compound & symmetry & case & theory & remark & result \\
\hline
In$_{3}$GaTe$_{10}$ & Cm & - & DFT-LDA & - & computed band gap 0.72 eV \\
Ba2ZnAl7 & P-4m2 & - & OFR2 & doubtful & density of states within about 0.2 eV of the Fermi level 0.314 states/eV per atom \\
WAlB & Cmcm & - & HSE06 hybrid DFT & - & volume 11.5 Å³ per atom \\
Mg$_{2}$Zn$_{3}$SSe$_{4}$ & R3m & under biaxial strain of -0.8% in the (10$\bar{1}$0) plane & r2SCAN+D3(BJ) & - & volume 22.8 Å³ per atom \\
LiN$_{3}$ & C2/m & - & r2SCAN meta-GGA & - & static dielectric constant 9.2 \\
ZrGe$_{2}$CuN & P4/mmm & - & PET-OMAD-S (machine-learned potential) & doubtful: the cell is unstable against strain in DFT & elastic constant C11 120.7 GPa; elastic constant C12 71.83 GPa; elastic constant C13 53.91 GPa; elastic constant C33 376.6 GPa; elastic constant C44 -21.49 GPa \\
Co$_{5}$IrNi$_{3}$ & P31m & - & r2SCAN+rVV10 & - & computed band gap 0.00 eV \\
La$_{2}$Si$_{2}$O$_{7}$ & C2/m & - & GGA-PBEsol & - & mean electron effective mass 0.64 electron masses \\
LaMnFeSn$_{2}$ & I$\bar{4}$m2 & - & LAK & not the ground state & net magnetic moment 1.34 μB per atom \\
Ba4CaSe5 & R-3m & +2.25% shear strain between [0001] and [1-100] & HSE06 hybrid DFT & - & computed band gap 2.64 eV \\
K$_{6}$Au$_{2}$IBr$_{3}$ & C2 & - & r2SCAN meta-GGA & without LO-TO splitting & highest zone-center phonon frequency 140 cm⁻¹ \\
tetragonal TaMoRu₄Pt₂ & I4/mmm & - & r2SCAN meta-GGA & - & density 15.31 g/cm³; mean distance to the nearest neighbour 2.729 Å; lattice constant a 5.521 Å; lattice constant c 7.627 Å; mean distance from the Mo site to its 12 nearest neighbours 2.739 Å \\